Computed values

When triclinic ordered Sn₀.₄Ge₀.₂Si₀.₄ (#2) is calculated with GGA-PBEsol, the lattice constant a is 4.164 Å, the lattice constant b is 5.950 Å and the lattice constant c is 11.00 Å. When silver on the cadmium site (Ag_Cd) (site 3 of 3) in monoclinic CdHgSeTe (#8) (dopant: Ag, 11.1%) is calculated with r²SCAN, the lattice constant a is 19.55 Å, the lattice constant b is 4.483 Å, the lattice constant c is 8.999 Å, the mean distance from the doped site to its 4 nearest neighbours is 2.734 Å and the change in volume per atom is -0.780 %. We ran r²SCAN on aluminum on the indium site (Al_In) in tetragonal Mg₂NbRh₄In (#123) (1 of 4 replaced) and found that its lattice constant a is 4.372 Å, its lattice constant c is 6.352 Å, its mean distance from the doped site to its 14 nearest neighbours is 2.857 Å and its change in volume per atom is -1.431 %. We ran r²SCAN on bismuth on the tellurium site (Bi_Te) (site 1 of 6) in monoclinic HgZn₂Te₃ (#8) (1 of 18 replaced) and found that its lattice constant a is 16.58 Å, its lattice constant b is 4.341 Å, its lattice constant c is 10.64 Å, its mean distance from the doped site to its 4 nearest neighbours is 2.757 Å and its change in volume per atom is 0.104 %. When orthorhombic ordered Sn₀.₂₅Ge₀.₃₇₅Si₀.₃₇₅ (#38) is calculated with r²SCAN, the lattice constant a is 4.111 Å, the lattice constant b is 8.197 Å and the lattice constant c is 11.66 Å. We ran rev-vdW-DF2 on gallium on the germanium site (Ga_Ge) (next to 2 Se and 1 Te) in monoclinic Ge₄SSe₂Te (#6) (dopant: Ga, 6.25%) and found that its lattice constant a is 4.416 Å, its lattice constant b is 3.899 Å, its lattice constant c is 11.21 Å, its mean distance from the doped site to its 3 nearest neighbours is 2.844 Å and its change in volume per atom is -0.549 %. We ran r²SCAN on monoclinic CdZn₂Te₃ (#9) and found that its lattice constant a is 7.659 Å, its lattice constant b is 13.30 Å and its lattice constant c is 7.643 Å. When indium on the magnesium site (In_Mg) (site 3 of 3) in trigonal Mg₂ZrPt₃ (#164) (1 of 12 replaced) is calculated with r²SCAN, the lattice constant a is 4.584 Å, the lattice constant c is 11.16 Å, the mean distance from the doped site to its 14 nearest neighbours is 3.006 Å and the change in volume per atom is 0.655 %. When P substituting for S (site 2 of 6) in PbSnS2 (P1) (1 in 12) is calculated with GGA-PBEsol, the lattice constant a is 4.092 Å, the lattice constant b is 7.079 Å, the lattice constant c is 10.88 Å, the mean distance from the doped site to its 6 nearest neighbours is 2.855 Å and the change in volume per atom is -0.927 %. When Au substituting for Ru (site 5 of 11) in Ru11Rh3 (P3m1) (3.03% Au) is calculated with r²SCAN, the lattice constant a is 2.706 Å, the lattice constant c is 30.07 Å, the mean distance from the doped site to its 12 nearest neighbours is 2.715 Å and the change in volume per atom is 0.579 %. When rhombohedral ordered Cd₀.₅Zn₀.₅Se (#160) is calculated with r²SCAN, the lattice constant a is 4.157 Å and the lattice constant c is 41.25 Å. We ran HSE06 on selenium on the sulfur site (Se_S) (next to 1 Li) in monoclinic K₂Li₂ThS₄ (#12) (1 of 16 replaced) and found that its lattice constant a is 14.98 Å, its lattice constant b is 4.159 Å, its lattice constant c is 7.590 Å, its mean distance from the doped site to its nearest neighbour is 2.566 Å and its change in volume per atom is 0.811 %. We ran r²SCAN on SrAl2Ge2O8 (P-3) and found that its lattice constant a is 5.314 Å and its lattice constant c is 7.766 Å. When tetragonal TiAgAl₂ (#119) is calculated with r²SCAN, the lattice constant a is 3.903 Å, the lattice constant c is 8.504 Å, the density is 5.375 g/cm³, the mean distance to the nearest neighbour is 2.760 Å and the shortest distance between two atoms is 2.760 Å. We ran r²SCAN on niobium on the molybdenum site (Nb_Mo) (site 2 of 2) in rhombohedral TiMoC (#160) (1 of 8 replaced) and found that its lattice constant a is 5.981 Å, its lattice constant c is 14.84 Å, its mean distance from the doped site to its 3 nearest neighbours is 2.166 Å and its change in volume per atom is 1.002 %. We ran r²SCAN on MgZrAg (P4/nmm) and found that its lattice constant a is 3.327 Å, its lattice constant c is 11.05 Å, its density is 6.064 g/cm³, its mean distance to the nearest neighbour is 2.891 Å and its shortest distance between two atoms is 2.828 Å.